Simulation summary

| Formula | Space group | Case | Functional | Remark | Result | observed |
|---|---|---|---|---|---|---|
| ZnAuZr | P63/mmc, hexagonal | - | HSE06 | without LO-TO splitting | highest-frequency Γ mode without LO–TO splitting 249 cm⁻¹ | - |
| TlCu2BSe4 | I-4, tetragonal | - | Hartree-Fock | doubtful: it relaxed to a cell whose proportions differ from the given one's by over 8% | cell volume per atom 23.8 Å^3/atom | - |
| B1 gallium nitride | - | +1% strain applied along the [001] axis | r2SCAN | - | mass density 7.349 g/cm3; mean nearest-neighbour distance 2.106 Å; shortest center-to-vertex distance in the N coordination polyhedron 2.106 Å; first-shell N bond distance (max.) 2.133 Å; ⟨ε_⊥⟩ -0.315 % | unstrained GaN (wurtzite, P63mc): density = 6.1 g/cm³ (300 K) |
| Ba2CoGa | R3m | - | PBEsol+DMFT | - | largest lasting magnetic moment of any d shell in the paramagnetic regime 0.356 Bohr magnetons; instantaneous d-shell moment (maximum over sites) 1.449 Bohr magnetons; effective mass enhancement 1.269 | - |